Calculated properties

monoclinic Ga2O3 (gallium oxide) (C2/m, no. 12), β-gallia-type structure, axes b < c < a, β = 104°, in shear on (001) along [010], other stresses relaxed; r2SCAN; length of the most stretched Ga–O bond at 10.5% shear strain 2.334 Å; length of the most stretched Ga–O bond at 14% shear strain 2.673 Å